Calculated properties

crystal & system & theory & remark & energy of reaction for ligand uptake [eV] \\
\hline
α-AlF3(11-20) & reaction Al* + F* + H(Me2amd)(g) → Al(Me2amd)* + HF(g) (Me2amd = N,N'-dimethylacetamidinate) at a top Al atom (originally bonded to 5 F), 1.39 nm² cell & ωB97M-V//r²SCAN+rVV10 & not checked against measurements & -0.96 \\
chlorinated m-HfO$_2$(-111) with 9.2 Cl/nm² & reaction Hf(py)* + pyridine(g) → Hf(py)2* (py = pyridine) at a top Hf atom (originally bonded to 4 O and 3 Cl), 1.31 nm² surface cell & HSE06-D3(BJ)//r²SCAN+rVV10 & not checked against measurements; a state may be metastable; crowded by its periodic images; includes the strain of a crowded layer; may include a rearrangement of the surface & -0.89 \\
β-ZrF4(-111) & reaction Zr(CH3)* + F* + CH4(g) → Zr(CH3)2* + HF(g) at a top Zr atom (originally bonded to 6 F), 1.80 nm² cell & RPBE//r²SCAN+rVV10 & not checked against measurements & 2.86 \\
bare (0001) face of alpha-phase Al$_2$O$_3$ & reaction Al(acnac)2* + Hacnac(g) → Al(acnac)3* + H* (on O) (acnac = 4-iminopent-2-en-2-olate) at a top Al atom (originally bonded to 3 O), 1.37 nm² surface cell & ωB97M-V//r²SCAN+rVV10 & not checked against measurements; a state may be metastable; crowded by its periodic images & -1.77 \\
HfF$_4$ surface with (100) orientation & reaction Hf* + F* + CH3SH(g) → Hf(SCH3)* + HF(g) at a top Hf atom (originally bonded to 6 F), 1.52 nm² surface cell & HSE06-D3(BJ)//r²SCAN+rVV10 & not checked against measurements & 0.42 \\
pristine bixbyite Y$_2$O$_3$(111) surface & reaction Y(HCOO)2* + HCOOH(g) → Y(HCOO)3* + H* (on O) at a top Y atom (originally bonded to 5 O), 1.94 nm² surface cell & rev-vdW-DF2//r²SCAN+rVV10 & not checked against measurements; a state may be metastable & -1.57 \\
uncovered monoclinic ZrO$_2$ (-111) & reaction Zr(HCOO)* + HCOOH(g) → Zr(HCOO)2* + H* (on O) at a top Zr atom (originally bonded to 6 O), 1.33 nm² surface cell & RPBE//r²SCAN+rVV10 & not checked against measurements; a state may be metastable & -0.52 \\
GaN(0001), with three F for every four top Ga atoms & reaction Ga* + F* + Al(CH3)3(g) → Ga(CH3)* + AlF(CH3)2(g) at a top Ga atom (originally bonded to 3 N and 3 F), 1.40 nm² surface cell & rev-vdW-DF2//r²SCAN+rVV10 & not checked against measurements; the polar slab has an unscreened field & -1.22 \\
fluorinated β-Ga$_2$O$_3$(010) with 11.6×10¹⁴ F/cm² & reaction Ga(NMe2)* + F* + Ga(NMe2)3(g) → Ga(NMe2)2* + GaF(NMe2)2(g) at a top Ga atom (originally bonded to 3 F and 2 O), 1.37 nm² surface cell & rev-vdW-DF2//r²SCAN+rVV10 & not checked against measurements; a state may be metastable; the surface is metastable, as it has a lower form & -0.30 \\
InF$_3$ surface with (01-12) orientation & reaction In(C2H5)2* + F* + C2H6(g) → In(C2H5)3* + HF(g) at a top In atom (originally bonded to 6 F), 1.17 nm² surface cell & r²SCAN+rVV10 & not checked against measurements; a ligand is more a radical than an anion; a state may be metastable; electrons also move or pair; its electronic state is in doubt & 3.50 \\
fluorinated bixbyite In2O3(111), with 3.4 F per nm² & reaction InCl2* + F* + HCl(g) → InCl3* + HF(g) at a top In atom (originally bonded to 3 O and 3 F), 1.78 nm² cell & rev-vdW-DF2//r²SCAN+rVV10 & not checked against measurements; a state may be metastable & -0.28 \\
bare rutile TiO2(110) & reaction Ti(OCH3)* + CH3OH(g) → Ti(OCH3)2* + H* (on O) at a top Ti atom (originally bonded to 5 O), 1.15 nm² cell & rev-vdW-DF2//r²SCAN+rVV10 & not checked against measurements; a state may be metastable; sensitive to the slab's thickness & -0.04 \\
hexacoordinate site on the (100) face of ScF$_3$ & reaction Sc* + F* + Sn(acac)2(g) → Sc(acac)* + SnF(acac)(g) at a top Sc atom (originally bonded to 6 F), 1.62 nm² surface cell & RPBE//r²SCAN+rVV10 & not checked against measurements & -0.72 \\
fluorinated wurtzite ZnO(10-10) with 11.9 F/nm² & reaction Zn(OH)* + F* + H2O(g) → Zn(OH)2* + HF(g) at a top Zn atom (originally bonded to 4 F and 1 O), 1.34 nm² surface cell & HSE06-D3(BJ)//r²SCAN+rVV10 & not checked against measurements; the surface is metastable, as it has a lower form & 0.06 \\
GaF$_3$(01-12) surface at its five-coordinated site & reaction GaI* + F* + SiI4(g) → GaI2* + SiFI3(g) at a top Ga atom (originally bonded to 5 F), 2.01 nm² surface cell & RPBE//r²SCAN+rVV10 & not checked against measurements; a state may be metastable & 0.08 \\
HfF$_4$(100) carrying one additional HfF$_4$ formula unit & reaction Hf(CH3)* + F* + Al(CH3)3(g) → Hf(CH3)2* + AlF(CH3)2(g) at the added Hf atom (originally bonded to 6 F), 1.52 nm² surface cell & HSE06-D3(BJ)//r²SCAN+rVV10 & not checked against measurements & 0.42 \\